Relaxed structures from a DFT study of As on Si's site next to Pt on Si's site in Si (Fd-3m)

They can include metastable forms and reference structures, such as a clean host or a free molecule. Learned potentials proposed many of the starting structures, and made any amorphous part.

A periodic cell (AsPtSi254, charge -1), relaxed in DD-r2SCAN (8.5% exact exchange):
256
Lattice="-10.8755 10.8755 10.8755 10.8755 -10.8755 10.8755 10.8755 10.8755 -10.8755" pbc="T T T"
Si 10.814 8.183 -8.181
Si 9.521 6.792 -6.775
Si 8.149 8.156 -5.44
Si 12.275 6.684 -4.203
Si 14.96 4.057 -4.059
Si 6.794 6.794 -4.077
Si 4.076 9.522 -4.074
Si 9.533 9.499 -4.093
Si 6.795 12.239 -4.074
Si 4.076 14.959 -4.071
Si 10.94 8.103 -2.81
Si 8.152 5.428 -2.72
Si 13.568 5.408 -2.734
Si 5.438 8.159 -2.72
Si 2.72 10.886 -2.71
Si 8.169 10.87 -2.733
Si 5.437 13.6 -2.708
Si 2.721 16.319 -2.705
Si 6.792 4.076 -1.356
Si 12.238 4.058 -1.354
Si 4.079 6.799 -1.36
Si 9.543 6.8 -1.402
Si 1.361 9.518 -1.359
Si 6.804 9.518 -1.366
Si 4.075 1.353 -1.345
Si 4.076 12.249 -1.343
Si 1.362 14.968 -1.336
Si 5.42 -0.01 0.035
Si 2.717 2.741 -0.014
Si 8.152 2.716 0.003
Si 13.589 2.705 0.007
Si 0.004 5.446 -0.001
Si 5.437 5.439 0.001
Si 10.877 5.435 -0.017
Si 8.174 8.15 -0.025
Si 2.721 8.159 0
Si 0.005 10.877 0.003
Si 5.443 10.878 -0.001
Si 2.723 13.615 0.03
Si 0.009 16.33 0.035
Si 1.342 1.4 1.333
Si 14.949 4.087 1.344
Si 6.808 6.801 1.346
Si 12.237 6.801 1.338
Si 9.526 9.516 1.335
Si 4.062 -1.373 1.415
Si 9.517 -1.361 1.364
Si 14.95 -1.363 1.363
Si 6.797 1.358 1.37
Si 12.235 1.351 1.366
Si 17.657 1.368 1.353
Si 4.079 4.082 1.363
Si 9.518 4.082 1.353
Si 1.363 6.801 1.363
Si -1.351 9.515 1.366
Si 4.083 9.517 1.359
Si 1.36 12.233 1.364
Si 6.795 12.241 1.363
Si -1.359 14.953 1.37
Si 4.06 14.99 1.412
Si 1.372 17.688 1.415
Si 10.876 -2.722 2.721
Si 16.309 -2.721 2.722
Si 8.165 0.001 2.724
Si 13.593 -0.004 2.726
Si 19.007 0.012 2.713
Si 2.692 0.061 2.694
Si -0.012 2.743 2.713
Si 5.43 2.716 2.724
Si 10.88 2.723 2.715
Si 16.301 2.731 2.713
Si 2.72 5.442 2.722
Si 8.157 5.439 2.714
Si 13.591 5.445 2.706
Si 0.003 8.158 2.725
Si 5.446 8.156 2.713
Si 10.878 8.157 2.704
Si 2.722 10.874 2.722
Si 8.165 10.873 2.706
Si -0.001 13.585 2.724
Si 5.436 13.602 2.728
Si -2.716 16.32 2.724
Si 5.385 -2.73 2.831
Si 2.729 16.366 2.831
Si 9.516 -4.078 4.082
Si 12.234 -1.36 4.083
Si 17.664 -1.356 4.081
As 1.285 -1.286 4.056
Si 6.807 -1.34 4.092
Si -1.415 1.414 4.057
Si 4.083 1.354 4.1
Si 9.524 1.369 4.079
Si 14.95 1.366 4.078
Si 1.356 4.086 4.081
Si 6.8 4.081 4.078
Si 12.239 4.086 4.074
Si -1.367 6.8 4.078
Si 4.084 6.8 4.079
Si 9.521 6.8 4.071
Si 1.359 9.517 4.083
Si 6.805 9.516 4.072
Si -1.37 12.226 4.079
Si 4.077 12.235 4.082
Si 1.339 14.944 4.092
Si 4.037 -4.037 4.306
Si 8.16 -2.718 5.444
Si 13.595 -2.717 5.438
Si 10.879 0.007 5.443
Si 16.309 0.008 5.44
Si -0.08 0.079 5.422
Si 2.719 2.726 5.435
Si 13.594 2.727 5.44
Si -2.753 2.753 5.441
Si 8.194 2.756 5.439
Si -0.008 5.442 5.44
Si 5.442 5.439 5.44
Si 10.892 5.455 5.436
Si -2.728 8.157 5.44
Si 2.717 8.156 5.438
Si 8.162 8.156 5.435
Si -0.007 10.872 5.443
Si 5.441 10.872 5.433
Si -2.757 13.556 5.439
Si 2.717 13.591 5.444
Si -5.44 16.308 5.44
Si 5.461 -5.461 5.472
Pt 2.664 -2.665 5.501
Si 5.507 0.057 5.465
Si -0.058 16.243 5.465
Si 4.191 -1.401 6.672
Si 6.818 -4.085 6.816
Si 12.234 -4.076 6.792
Si 9.519 -1.354 6.799
Si 1.376 1.342 6.783
Si 6.851 1.413 6.8
Si 12.237 1.369 6.804
Si -1.365 4.08 6.802
Si 4.081 4.08 6.799
Si 9.543 4.105 6.8
Si -4.084 6.799 6.805
Si 1.353 6.799 6.801
Si 6.803 6.798 6.799
Si 12.243 6.805 6.803
Si -6.805 9.507 6.803
Si -1.37 9.514 6.804
Si 4.076 9.516 6.792
Si 9.522 9.512 6.799
Si -4.106 12.208 6.8
Si 1.354 12.231 6.799
Si 6.803 12.227 6.796
Si -6.799 14.947 6.799
Si -1.414 14.899 6.8
Si 13.596 -5.431 8.148
Si 5.467 -2.693 8.141
Si 2.772 -0.066 8.065
Si 0.005 2.706 8.142
Si 5.43 8.155 8.148
Si 8.174 -5.443 8.161
Si 10.879 -2.716 8.155
Si 8.166 0.01 8.161
Si 5.447 2.723 8.156
Si 10.883 2.733 8.169
Si -2.725 5.438 8.168
Si 2.716 5.437 8.156
Si 8.166 5.443 8.164
Si -5.444 8.154 8.17
Si -0.011 8.154 8.165
Si 10.879 8.157 8.165
Si -8.157 10.871 8.165
Si -2.734 10.867 8.169
Si 2.715 10.872 8.155
Si 8.158 10.87 8.154
Si -5.443 13.585 8.164
Si -0.011 13.585 8.161
Si 5.443 13.577 8.161
Si 1.38 -1.381 9.447
Si 9.511 -9.512 9.511
Si 6.797 -6.797 9.511
Si 12.235 -6.784 9.505
Si 4.075 -4.075 9.463
Si 9.523 -4.075 9.519
Si 6.817 -1.363 9.522
Si 4.075 1.331 9.474
Si -1.356 1.355 9.509
Si 9.524 1.364 9.52
Si -4.087 4.086 9.536
Si 1.356 4.071 9.509
Si 6.799 4.083 9.519
Si -6.801 6.8 9.538
Si -1.374 6.799 9.533
Si 4.076 6.796 9.515
Si 9.522 6.8 9.531
Si -9.516 9.515 9.53
Si -4.093 9.513 9.539
Si 1.357 9.513 9.516
Si 6.783 9.516 9.505
Si -1.365 12.226 9.52
Si 4.074 12.227 9.519
Si 5.425 -5.425 10.848
Si 2.724 -2.724 10.841
Si 0.021 -0.022 10.833
Si 2.725 2.7 10.85
Si 10.867 -10.867 10.872
Si 8.152 -8.152 10.874
Si 8.17 -2.714 10.882
Si 5.44 -0.002 10.859
Si -2.717 2.716 10.875
Si 8.159 2.722 10.878
Si -5.446 5.446 10.909
Si -0.003 5.432 10.874
Si 5.436 5.438 10.877
Si -8.161 8.16 10.902
Si -2.74 8.152 10.906
Si 2.716 8.154 10.876
Si 8.133 8.157 10.861
Si -0.002 10.87 10.878
Si 5.429 10.871 10.875
Si 9.507 -6.782 12.228
Si 6.788 -4.074 12.219
Si 4.074 -1.362 12.213
Si 1.359 1.349 12.211
Si 6.793 1.357 12.228
Si -1.366 4.08 12.238
Si 4.074 4.066 12.222
Si 1.358 6.792 12.234
Si 6.792 6.796 12.238
Si 9.475 9.533 12.209
Si -4.115 6.815 12.288
Si 8.144 -5.426 13.589
Si 5.43 -2.717 13.582
Si 2.718 -0.003 13.579
Si 8.151 -0.005 13.591
Si 0.002 2.71 13.582
Si 5.436 2.717 13.589
Si -2.727 5.439 13.604
Si 2.719 5.429 13.588
Si 4.069 -4.07 14.947
Si 1.36 -1.36 14.945
Si 6.789 -1.364 14.949
Si -1.352 1.351 14.949
Si 4.075 1.354 14.947
Si 1.359 4.07 14.947
Si 6.773 -6.774 14.95
Si -4.07 4.069 14.967
Si 6.794 4.075 14.954
Si 4.075 6.791 14.954
Si 5.421 -5.422 16.316
Si 2.715 -2.715 16.311
Si 0.005 -0.006 16.311
Si 5.42 -0.017 16.312
Si -2.708 2.707 16.312
Si 2.719 2.713 16.311
Si 0.003 5.433 16.308
Si 1.363 1.353 17.674
Si -1.352 4.072 17.671
Si 0.005 2.717 19.029

A periodic cell (AsPtSi254, charge +1), relaxed in r2SCAN:
256
Lattice="-10.8885 10.8885 10.8885 10.8885 -10.8885 10.8885 10.8885 10.8885 -10.8885" pbc="T T T"
Si 12.242 9.521 -6.963
Si 9.52 12.245 -6.81
Si 8.17 8.169 -5.451
Si 5.444 5.445 -5.443
Si 5.442 10.887 -5.442
Si 8.164 13.61 -5.445
Si 4.082 4.082 -4.082
Si 9.528 4.086 -4.083
Si 14.971 4.084 -4.084
Si 6.808 6.806 -4.083
Si 12.249 6.834 -4.113
Si 4.083 9.523 -4.08
Si 9.556 9.528 -4.113
Si 6.806 12.249 -4.084
Si 5.443 2.721 -2.723
Si 10.884 2.725 -2.72
Si 16.333 2.723 -2.721
Si 2.725 5.424 -2.703
Si 8.166 5.445 -2.722
Si 13.613 5.463 -2.742
Si 5.446 8.162 -2.72
Si 10.894 8.173 -2.731
Si 2.724 10.885 -2.721
Si 8.185 10.892 -2.742
Si 5.445 13.611 -2.721
Si 9.52 1.363 -1.354
Si 14.969 1.364 -1.362
Si 6.802 4.08 -1.36
Si 12.249 4.096 -1.374
Si 4.084 6.798 -1.354
Si 9.529 6.808 -1.367
Si 1.362 9.525 -1.36
Si 6.817 9.527 -1.374
Si 4.085 12.247 -1.362
Si 1.365 14.962 -1.365
Si 4.081 17.677 -1.378
Si 1.361 4.054 -1.332
Si 5.383 0.005 0.044
Si 10.886 0.002 0
Si 16.328 0.004 0.001
Si 2.726 2.661 0.044
Si 8.155 2.722 0.008
Si 13.61 2.731 -0.008
Si 19.058 2.716 0.002
Si 0.006 5.435 0.007
Si 5.444 5.434 0.008
Si 10.889 5.447 -0.006
Si 2.723 8.165 0
Si 8.169 8.168 -0.006
Si 0.012 10.884 0.013
Si 5.452 10.889 -0.008
Si 2.726 13.607 0.001
Si 5.437 16.337 0.002
Si 2.681 19.018 -0.037
Si 1.341 17.661 1.342
Si 9.527 -1.359 1.363
Si 14.971 -1.354 1.368
Si 1.354 1.204 1.355
Si 6.793 1.353 1.379
Si 12.25 1.364 1.356
Si 17.69 1.362 1.362
Si -1.333 4.054 1.362
Si 4.075 4.071 1.379
Si 9.528 4.085 1.36
Si 14.972 4.086 1.357
Si 1.362 6.805 1.363
Si 6.806 6.807 1.36
Si 12.25 6.806 1.359
Si -1.361 9.525 1.362
Si 4.086 9.528 1.356
Si 9.527 9.529 1.359
Si 1.368 12.249 1.368
Si 6.808 12.25 1.357
Si -1.366 14.962 1.366
Si 4.083 14.969 1.362
Si 5.383 -2.678 2.727
Si 10.886 -2.722 2.724
Si 16.328 -2.721 2.726
Si 8.173 0.005 2.727
Si 13.609 0.003 2.726
Si 19.049 -0.006 2.716
Si 0.043 2.661 2.727
Si 10.891 2.724 2.718
Si 16.331 2.724 2.721
Si 5.535 2.814 2.736
Si -2.704 5.424 2.725
Si 13.612 5.445 2.719
Si 2.726 5.451 2.727
Si 8.198 5.477 2.718
Si -0.001 8.165 2.724
Si 5.445 8.17 2.718
Si 10.901 8.179 2.718
Si -2.722 10.885 2.724
Si 2.725 10.887 2.726
Si 8.167 10.891 2.719
Si 0 13.607 2.726
Si 5.446 13.609 2.721
Si 2.715 16.327 2.716
Si -0.038 19.017 2.682
Pt 2.798 0.077 2.799
Si 9.52 -4.077 4.085
Si 14.969 -4.085 4.086
Si 12.25 -1.366 4.087
Si 17.69 -1.36 4.084
Si 6.793 -1.343 4.075
Si 9.536 1.364 4.086
Si 14.972 1.361 4.083
Si -4.083 4.082 4.083
Si 1.378 4.071 4.075
Si 6.864 4.143 4.116
Si 12.253 4.082 4.079
Si -1.355 6.798 4.085
Si 4.086 6.815 4.086
Si 9.548 6.826 4.085
Si -4.081 9.523 4.084
Si 1.355 9.528 4.087
Si 6.803 9.531 4.079
Si -1.363 12.247 4.086
Si 4.083 12.251 4.083
Si 1.361 14.969 4.084
Si -1.379 17.676 4.082
Si 4.078 17.687 4.078
As 4.207 1.486 4.208
Si 10.884 -5.443 5.447
Si 2.726 -2.678 5.383
Si 8.155 -2.715 5.445
Si 0.043 0.005 5.383
Si 10.891 -0.004 5.446
Si 13.61 2.719 5.441
Si -5.444 5.445 5.445
Si 0.007 5.434 5.445
Si 10.896 5.446 5.438
Si -2.721 8.162 5.447
Si 2.717 8.17 5.446
Si 8.167 8.175 5.438
Si -5.443 10.887 5.443
Si 5.441 10.889 5.441
Si -2.722 13.611 5.445
Si 2.72 13.609 5.447
Si 0.002 16.337 5.438
Si 5.443 16.331 5.443
Si 13.61 -2.73 5.453
Si 5.535 0.014 5.535
Si 8.195 2.734 5.456
Si 2.736 2.814 5.536
Si 5.455 5.473 5.456
Si -0.009 10.889 5.453
Si 9.528 -6.806 6.808
Si 6.802 -4.083 6.803
Si 12.249 -4.096 6.818
Si 9.528 -1.362 6.807
Si 4.075 -1.343 6.793
Si 1.378 1.353 6.793
Si 12.253 1.356 6.804
Si -1.361 4.08 6.803
Si 9.546 4.092 6.815
Si 14.974 4.077 6.799
Si -4.084 6.806 6.808
Si 1.359 6.807 6.807
Si 6.814 6.824 6.815
Si 12.254 6.801 6.795
Si -1.375 9.527 6.818
Si 4.078 9.531 6.804
Si 9.523 9.532 6.796
Si -4.085 12.249 6.807
Si 1.356 12.25 6.808
Si 6.798 12.252 6.799
Si 6.864 1.393 6.865
Si 4.115 4.143 6.865
Si 10.874 8.153 8.142
Si 8.166 -5.445 8.167
Si 5.444 -2.715 8.156
Si 10.889 -2.728 8.169
Si 2.726 0.005 8.173
Si 8.198 -0.005 8.199
Si 0.007 2.722 8.156
Si 5.455 2.734 8.195
Si 10.896 2.715 8.168
Si -2.723 5.445 8.167
Si 8.166 5.444 8.166
Si 13.607 5.433 8.155
Si 2.717 5.477 8.199
Si -5.451 8.169 8.171
Si -0.006 8.168 8.169
Si 5.437 8.175 8.168
Si -2.743 10.892 8.185
Si 2.718 10.891 8.167
Si 8.154 10.886 8.155
Si 6.808 -6.806 9.529
Si 4.084 -4.077 9.521
Si 9.529 -4.09 9.53
Si 1.362 -1.359 9.528
Si 6.806 -1.362 9.529
Si -1.355 1.363 9.521
Si 4.086 1.364 9.537
Si 9.548 1.363 9.548
Si -4.084 4.086 9.529
Si 1.36 4.085 9.529
Si 6.814 4.092 9.546
Si -1.368 6.808 9.53
Si 4.084 6.826 9.548
Si 9.523 6.802 9.524
Si 1.358 9.529 9.528
Si 6.795 9.532 9.524
Si 12.229 9.508 9.494
Si -6.811 12.245 9.521
Si 9.51 12.248 9.511
Si -4.113 9.528 9.556
Si 5.446 -5.443 10.884
Si 2.723 -2.722 10.887
Si 8.169 -2.728 10.89
Si -0.001 0.002 10.887
Si 5.445 -0.004 10.892
Si -2.721 2.725 10.884
Si 2.717 2.724 10.892
Si 8.167 2.715 10.897
Si -0.006 5.447 10.89
Si 5.437 5.446 10.897
Si 10.874 5.42 10.875
Si -2.732 8.173 10.895
Si 2.717 8.179 10.901
Si 8.142 8.153 10.875
Si 10.851 10.848 10.852
Si 6.817 -4.096 12.249
Si -1.375 4.096 12.249
Si -4.113 6.834 12.25
Si -6.963 9.521 12.243
Si 9.494 9.508 12.23
Si 4.086 -1.366 12.251
Si 1.355 1.364 12.251
Si 6.803 1.356 12.253
Si 4.078 4.082 12.253
Si 1.358 6.806 12.251
Si 6.795 6.801 12.254
Si 5.452 -2.73 13.611
Si 2.725 0.003 13.61
Si -0.009 2.731 13.611
Si 5.44 2.719 13.611
Si 2.718 5.445 13.613
Si 8.154 5.433 13.608
Si -2.743 5.463 13.614
Si 4.085 -4.085 14.97
Si 1.368 -1.354 14.971
Si -1.363 1.364 14.97
Si 4.083 1.361 14.973
Si -4.085 4.084 14.971
Si 1.356 4.086 14.972
Si 6.798 4.077 14.974
Si 2.726 -2.721 16.329
Si 0 0.004 16.329
Si -2.722 2.723 16.333
Si 2.72 2.724 16.332
Si 4.083 -1.36 17.691
Si 1.361 1.362 17.691
Si 2.715 -0.006 19.05
Si 0.002 2.716 19.059

A periodic cell (AsPtSi254, net moment 1 μB), relaxed in r2SCAN:
256
Lattice="-10.8885 10.8885 10.8885 10.8885 -10.8885 10.8885 10.8885 10.8885 -10.8885" pbc="T T T"
Si 10.893 8.182 -8.176
Si 8.168 10.885 -8.169
Si 9.536 6.822 -6.8
Si 9.554 12.214 -6.804
Si 10.95 10.823 -5.467
Pt 13.541 8.135 -5.376
Si 8.158 8.163 -5.442
Si 5.445 10.888 -5.442
Si 8.185 13.588 -5.446
Si 14.954 4.117 -4.094
Si 6.795 6.805 -4.08
Si 4.081 9.532 -4.079
Si 9.54 9.512 -4.095
Si 6.811 12.243 -4.081
Si 4.087 14.97 -4.082
As 12.138 6.723 -3.973
Si 16.32 2.746 -2.727
Si 8.138 5.436 -2.71
Si 5.439 8.17 -2.717
Si 2.722 10.897 -2.712
Si 8.177 10.878 -2.724
Si 5.449 13.609 -2.719
Si 2.724 16.333 -2.723
Si 13.591 5.384 -2.643
Si 10.797 8.153 -2.632
Si 14.97 1.368 -1.363
Si 6.787 4.075 -1.352
Si 4.079 6.808 -1.358
Si 1.361 9.533 -1.354
Si 6.802 9.53 -1.357
Si 12.261 9.512 -1.375
Si 1.361 14.975 -1.361
Si 12.224 4.039 -1.309
Si 9.467 6.779 -1.301
Si 4.081 12.265 -1.347
Si 16.332 0.003 -0.003
Si 21.773 0.001 -0.003
Si 2.72 2.731 -0.012
Si 8.164 2.722 0.002
Si 13.612 2.698 0.029
Si 0.001 5.442 0.003
Si 5.433 5.445 0.007
Si 10.876 5.436 0.027
Si 16.325 5.448 -0.007
Si 2.72 8.169 0.005
Si 8.131 8.17 0.035
Si 13.608 8.163 0.007
Si 0.002 10.897 0.009
Si 5.442 10.897 0.005
Si 10.89 10.878 -0.011
Si 2.722 13.636 0.02
Si 1.362 1.372 1.343
Si 12.248 1.345 1.379
Si 6.807 1.361 1.359
Si 17.694 1.362 1.361
Si -1.361 4.078 1.364
Si 4.078 4.081 1.363
Si 9.518 4.075 1.379
Si 14.972 4.085 1.364
Si 1.361 6.804 1.365
Si 6.781 6.803 1.385
Si 12.246 6.806 1.37
Si -1.355 9.529 1.368
Si 4.081 9.532 1.365
Si 9.523 9.53 1.363
Si 1.361 12.265 1.372
Si 6.799 12.263 1.367
Si -1.36 14.978 1.361
Si 4.074 15.014 1.394
Si 1.353 17.704 1.353
Si 5.478 -2.683 2.689
Si 2.731 0.013 2.689
Si 8.188 0.01 2.712
Si 13.613 -0.011 2.732
Si 0.003 2.711 2.722
Si 5.445 2.722 2.721
Si 10.894 2.721 2.731
Si 16.335 2.722 2.723
Si 2.718 5.44 2.726
Si 8.159 5.445 2.733
Si 13.613 5.445 2.726
Si 0.003 8.166 2.727
Si 5.429 8.17 2.737
Si 10.883 8.17 2.726
Si -2.719 10.892 2.722
Si 2.721 10.897 2.725
Si 8.161 10.897 2.724
Si 0.004 13.634 2.735
Si 5.436 13.632 2.73
Si -2.716 16.336 2.729
Si 2.724 16.42 2.77
Si 1.462 -1.416 4.026
Si 9.529 -4.081 4.084
Si 4.074 -3.895 4.097
Si 12.249 -1.367 4.088
Si 17.692 -1.361 4.082
Si 6.834 -1.341 4.069
Si 4.092 1.353 4.074
Si 9.536 1.365 4.088
Si 14.973 1.361 4.085
Si -4.071 4.07 4.085
Si 1.361 4.074 4.086
Si 6.803 4.081 4.088
Si 12.253 4.086 4.087
Si -1.36 6.802 4.082
Si 4.074 6.802 4.092
Si 9.524 6.808 4.087
Si -4.081 9.528 4.083
Si 1.363 9.53 4.084
Si 6.801 9.532 4.085
Si -1.359 12.256 4.084
Si 4.08 12.261 4.086
Si 1.371 15.006 4.1
Si 5.399 -5.359 5.442
Si 10.889 -5.444 5.442
Si 16.328 -5.443 5.441
Si 8.171 -2.716 5.442
Si 13.611 -2.724 5.447
Si 5.478 0.013 5.434
Si 10.892 -0.001 5.448
Si 2.727 2.708 5.438
Si 8.178 2.731 5.446
Si 13.613 2.722 5.447
Si -5.436 5.437 5.444
Si 0 5.437 5.444
Si 5.44 5.44 5.448
Si 10.891 5.449 5.445
Si -2.72 8.164 5.442
Si 2.718 8.166 5.448
Si 8.161 8.169 5.446
Si 13.607 8.164 5.443
Si 0.001 10.891 5.442
Si 5.441 10.896 5.444
Si -2.752 13.586 5.442
Si 2.717 13.62 5.449
Si -0.081 16.272 5.464
Si 4.141 -1.42 6.701
Si 9.527 -6.802 6.805
Si 14.967 -6.803 6.801
Si 6.814 -4.074 6.813
Si 12.248 -4.081 6.806
Si 9.53 -1.36 6.809
Si 1.373 1.331 6.792
Si 6.823 1.371 6.803
Si 12.251 1.362 6.808
Si -1.356 4.071 6.805
Si 4.08 4.074 6.805
Si 9.534 4.089 6.806
Si -4.079 6.801 6.804
Si 1.361 6.8 6.805
Si 6.801 6.804 6.805
Si 12.249 6.807 6.806
Si -1.358 9.526 6.801
Si 4.081 9.53 6.803
Si 9.52 9.533 6.805
Si -4.102 12.233 6.806
Si 1.359 12.252 6.807
Si 6.794 12.265 6.805
Si -1.414 14.927 6.83
Si 2.744 -0.068 8.101
Si 10.887 -8.165 8.164
Si 8.171 -5.441 8.167
Si 13.609 -5.44 8.163
Si 5.454 -2.707 8.16
Si 10.89 -2.719 8.171
Si 8.169 0.001 8.169
Si 0.01 2.702 8.155
Si 5.444 2.711 8.162
Si 10.89 2.723 8.168
Si -2.719 5.438 8.165
Si 2.722 5.437 8.166
Si 8.163 5.442 8.165
Si -5.443 8.162 8.163
Si 0.004 8.165 8.162
Si 5.439 8.166 8.163
Si 10.883 8.169 8.164
Si -2.722 10.883 8.16
Si 2.724 10.891 8.165
Si 8.157 10.897 8.164
Si -5.453 13.61 8.161
Si -0.01 13.595 8.176
Si 9.524 -9.526 9.525
Si 6.805 -6.799 9.526
Si 12.248 -6.799 9.52
Si 4.077 -4.067 9.518
Si 9.531 -4.083 9.532
Si 6.816 -1.362 9.538
Si 4.081 1.323 9.498
Si -1.358 1.358 9.524
Si 9.529 1.363 9.53
Si -4.085 4.085 9.532
Si 1.361 4.07 9.522
Si 6.802 4.078 9.526
Si -6.807 6.807 9.526
Si -1.354 6.801 9.519
Si 4.083 6.802 9.526
Si 9.522 6.806 9.524
Si -4.079 9.524 9.518
Si 1.365 9.526 9.523
Si 6.798 9.529 9.521
Si 12.245 9.528 9.525
Si -1.368 12.238 9.534
Si -6.81 12.253 9.519
Si 8.164 -8.165 10.887
Si 8.175 -2.722 10.897
Si 5.446 -0.004 10.886
Si -2.722 2.722 10.888
Si 2.723 2.699 10.868
Si 8.167 2.723 10.89
Si 0.001 5.437 10.884
Si 5.445 5.44 10.889
Si 10.888 5.448 10.884
Si -5.447 5.453 10.894
Si -8.164 8.173 10.884
Si -2.71 8.167 10.876
Si 2.723 8.164 10.886
Si 8.157 8.166 10.879
Si -5.435 10.898 10.867
Si 0.006 10.883 10.888
Si 6.803 -4.084 12.248
Si 1.358 1.354 12.242
Si 6.804 1.361 12.249
Si 4.081 4.069 12.236
Si -4.069 6.812 12.235
Si 1.362 6.801 12.245
Si -6.792 9.547 12.222
Si -1.352 9.524 12.244
Si 4.083 9.528 12.247
Si 9.516 9.526 12.238
Si 4.084 -1.361 12.251
Si -1.366 4.085 12.251
Si 6.806 6.804 12.251
Si 8.166 -5.448 13.609
Si 5.446 -2.722 13.611
Si 2.719 0 13.609
Si -0.003 2.721 13.605
Si 5.443 2.721 13.608
Si 2.722 5.436 13.602
Si -2.728 5.452 13.612
Si 0.003 8.162 13.609
Si 5.444 8.166 13.608
Si 4.088 -4.085 14.974
Si 1.356 -1.356 14.973
Si -1.375 1.376 14.973
Si 4.081 1.36 14.97
Si -4.115 4.124 14.981
Si 1.36 4.081 14.967
Si 6.802 4.084 14.971
Si 4.081 6.804 14.966
Si -0.01 0.008 16.332
Si 5.433 -0.011 16.33
Si -2.742 2.747 16.332
Si 2.719 2.722 16.33
Si 4.078 -1.368 17.694
Si 1.358 1.362 17.692
Si 2.718 -0.002 19.051
